## scandium sesquioxide in No. 167, temperature: 900, bands: hse06, carriers: electrons, doping: 19
phonons at Γ and the response to a field (r²SCAN) results
static permittivity, as AMSET was given it: 19.0
polar phonon's effective energy: 86 meV

## lead niobate in No. 60
r²SCAN results
formation energy: -2.54 eV per atom